Calculated properties

At the PBEsol on rescaled r2SCAN geometries level, a freestanding (110) thin film (t = 0.25 nm) of copper (Cu) (Fm-3m, cubic) (at 300 K, for charge transport in the [1-10] direction in a slab of 2 atomic planes) (remark: not checked against measurements) shows a conductance per unit width in the ballistic limit of 4.71 G₀/nm, a ballistic conductance per unit cross-sectional area of 1.45 ×10¹⁵ S/m², a ballistic conductance per area normalized to the bulk value of 1.22 and a (σ/τ)/(σ/τ)_bulk at equal constant τ of 1.24.

According to r2SCAN+rVV10, the reaction Zn-O + H2O → Zn-OH + H-O of one molecule with one Zn-O bond in amorphous Zn2SiO4 (at one 1.96 Å bond picked as typical, with the attacked Zn bonded to 4 O, and the leaving O to 1 Si and 2 Zn at angles of 113° and 121° to the bond) (remark: this method missed its lab check on reaction energies; a learned potential made the glass; other bonds change too; the search is unsure in glasses with a metal) has a product-state energy with the free molecule plus empty glass as the zero of energy (negative = more stable) of -0.04 eV.